formula & space group & case & theory & remark & result & measured \\
\hline
NbPSe & Immm, #71 & (100)-oriented surface, film 5.1 angstroms in thickness & DFT (r2SCAN) & doubtful: it includes the strain energy of another functional's geometry & surface energy 1.22 J/m² & - \\
ditantalum pentoxide & Cmmm, #65 & (010)-oriented surface, film 6.5 angstroms in thickness & DFT (PBEsol) & - & electron affinity 3.77 eV & Ta2O5 (phase not stated): electron affinity = 3.3 eV \\
tantalum niobium oxide TaNbO5 & P2_1/m, #11 & (010)-oriented surface, film 7.7 angstroms in thickness & DFT (r2SCAN) & - & computed energy band gap 2.82 eV & - \\
indium aluminum oxide InAlO3 & R3m, #160 & (11-20)-oriented surface, film 9.7 angstroms in thickness & HSE06@PBE & - & electron affinity 3.98 eV & - \\